First-principles data

formula	theory	remark	calculated Tauc gap [eV]	refractive index at 633 nm
melt-quenched amorphous HfO2–Al2O3–La2O3 (62.1 mol% HfO2, 20 mol% Al2O3, 17.9 mol% La2O3)	r²SCAN with HSE06's shift	a learned potential made the glass	5.63	1.977